Simulation summary

calcium yttrium chromium oxide (CaYCr<sub>2</sub>O<sub>8</sub>) [F222] was studied in r2SCAN+U, where its band gap pressure coefficient equals 2.2 meV/GPa, its theoretical band gap volume deformation potential equals -0.25 eV, its theoretical direct-gap volume deformation potential a<sub>V</sub> equals 0.51 eV, its d ln μ/d ln V of the magnetic moment μ equals 0.20 and its K equals 110 GPa.
Cs2TaI5Cl [I4mm] was studied in r2SCAN+rVV10, where its electron effective mass m<sub>n</sub>* (density of states) equals 2.2 m0, its effective conduction band density of states (300 K) equals 7.9e+19 cm⁻³, its splitting between the lowest CB and the next like-spin CB equals 0.06 eV, its m<sub>h</sub> equals 7.9 m0, its hole DOS effective mass equals 5.5 m0 and its valence band effective density of states N<sub>v</sub> at 300 K equals 3.3e+20 cm⁻³.
barium phosphide (BaP<sub>8</sub>) [P-1] was studied in r²SCAN, where its band gap pressure coefficient equals -45.6 meV/GPa, its theoretical band gap volume deformation potential equals 1.84 eV, its theoretical direct-gap volume deformation potential a<sub>V</sub> equals 1.46 eV and its K equals 40.4 GPa.
6H-perovskite Ru<sub>2</sub>ZnBa<sub>3</sub>O<sub>9</sub> was studied in r²SCAN, where its shortest Ru–O bond length equals 1.90 Å, its shortest Zn–O bond length equals 2.09 Å and its shortest Ba–O bond length equals 2.89 Å.